Simulation summary

1. ordered PbS0.25Se0.5Te0.25 (11-20) (space group R3m, No. 160), 4.3-Å-thick slab: HSE06 hybrid DFT mean nearest-neighbour (NN) spacing 2.805 angstrom, film thickness (nucleus to nucleus) 2.312 angstrom, minimum distance between any two atoms 2.701 angstrom